Calculated properties

| Crystal | Space group | Functional | Result |
|---|---|---|---|
| gallium chromium nitride (Ga2CrN3) | C2/m, no. 12 | PET-OMat-S (machine-learned potential) | Hill shear modulus 139.8 GPa; modulus of elasticity (Hill average) 344.0 GPa; max. Γ phonon freq. (computed cell) 599.3 cm^-1; Poisson's ratio (Hill) 0.230; longitudinal sound velocity v_l (polycrystalline) 7.710 km s⁻¹; transverse sound velocity v_t of the polycrystalline aggregate 4.565 km s⁻¹ |
| SnLuSbO6 | P312, no. 149 | PBEsol | Hill shear modulus 77.59 GPa; modulus of elasticity (Hill average) 199.6 GPa; elastic stiffness coefficient c11 297.7 GPa; elastic stiffness coefficient c12 137.1 GPa; elastic stiffness coefficient c13 105.5 GPa |